Calculated properties

## (001) ThHfSb surface (space group #139)
RPBE results
E<sub>ads</sub>(dissociated CH<sub>4</sub>, adjacent fragments, RPBE): -0.14 eV

## (111) cubic Laves phase lanthanum dialuminide surface
RPBE results
E<sub>ads</sub>(dissociated CH<sub>4</sub>, adjacent fragments, RPBE): 0.44 eV

## TbRhTl (space group P-62m), (11-21) surface
RPBE results
E<sub>ads</sub>(dissociated CH<sub>4</sub>, adjacent fragments, RPBE): 0.80 eV

## (100) Nd<sub>2</sub>NiRhC<sub>4</sub> surface (space group #25)
RPBE results
E<sub>ads</sub>(dissociated CH<sub>4</sub>, adjacent fragments, RPBE): -0.74 eV

## (201) Th<sub>2</sub>Ir<sub>2</sub>In surface (space group #127)
RPBE results
remark: on (201), nearest to Ir and Th
E<sub>ads</sub>(dissociated CH<sub>4</sub>, adjacent fragments, RPBE): 0.62 eV

## (112) LaIrGa<sub>2</sub>Ge surface (space group #107)
RPBE results
E<sub>ads</sub>(dissociated CH<sub>4</sub>, adjacent fragments, RPBE): 0.10 eV

## (001) Th<sub>2</sub>Sb surface (space group #139)
RPBE results
E<sub>ads</sub>(dissociated CH<sub>4</sub>, adjacent fragments, RPBE): 0.06 eV

## (100) GdIrSb surface (space group #62)
RPBE results
E<sub>ads</sub>(dissociated CH<sub>4</sub>, adjacent fragments, RPBE): 0.35 eV

## Pd4P (space group P-421c), (110) surface
RPBE results
E<sub>ads</sub>(dissociated CH<sub>4</sub>, adjacent fragments, RPBE): 0.87 eV

## AcPd2In3 (space group P6/mmm), (10-10) surface
RPBE results
E<sub>ads</sub>(dissociated CH<sub>4</sub>, adjacent fragments, RPBE): 0.98 eV

## (111) YIr<sub>2</sub>B<sub>2</sub> surface (space group #70)
RPBE results
E<sub>ads</sub>(dissociated CH<sub>4</sub>, adjacent fragments, RPBE): 0.12 eV

## (001) Zr<sub>3</sub>Co<sub>2</sub>RuSb<sub>3</sub> surface (space group #119)
RPBE results
remark: on (001), nearest to Ru
E<sub>ads</sub>(dissociated CH<sub>4</sub>, adjacent fragments, RPBE): 0.53 eV